Computed values

Within r²SCAN, Zn replacing Hg (next to 1 Se and 3 Te) in Hg3Cd3SeTe5 [#156] (11.1% Zn) is found to have a lattice constant a of 4.576 Å, a lattice constant c of 22.51 Å, a mean distance from the doped site to its 4 nearest neighbours of 2.620 Å and a change in volume per atom of -1.341 %.
Within MACE-MPA-0 (machine-learned potential), Pd5Hg4 [#139] is found to have a bulk modulus of 95 GPa.
ordered Cd0.4Hg0.6Te [#44] was studied in MACE-MPA-0 (machine-learned potential), where its bulk modulus equals 35 GPa.
Mg3Si2 [P43212] was studied in r²SCAN, where its formation energy equals -0.01 eV/atom.
A neutral missing Co atom in Co4NbZr [#216] (24-atom cell) was studied in r²SCAN, where its mean outward shift of the defect site's first shell of neighbours equals -0.013 Å and its largest shift of a host atom equals 0.180 Å.
A (110)-oriented film of RuV (about 13 Å thick, with Pt for the outermost Ru) was studied in PBEsol+DMFT, where its largest lasting moment of a d shell in the paramagnet equals 0.480 μB, its largest instantaneous moment of a d shell equals 1.975 μB and its mass enhancement of the quasiparticles equals 1.340.
Within r²SCAN, Ni7As2Te [I4/mmm] is found to have a calculated band gap of 0.00 eV.
Within HSE06, the (11-20) surface plane of ordered Rb0.5K2.5P [#156] (8.5 Å film) is found to have a surface energy of 0.25 J/m2.
Within r²SCAN, Ag3Hg2In3Se8 [P-4] is found to have a volume of 28.4 Å³/atom.
Within vdW-DF, Rb replacing Ba in GaSrBa2 [#123] (1 in 16) is found to have a density of states within about 0.4 eV of the Fermi level of 1.048 states/eV per atom.
Ni substituting for Cr in Y2CrFe [R3m] (1 in 7) was studied in GGA-PBEsol, where its density of states within about 0.4 eV of the Fermi level equals 1.184 states/eV per atom.
Within HSE12, a neutral In-on-Al antisite (next to 3 As and 1 P) in ordered In0.75Al0.25P0.75As0.25 [#8] (32-atom cell) is found to have a calculated widest gap near the Fermi level of 1.874 eV and a calculated gap between filled and empty levels of 1.874 eV.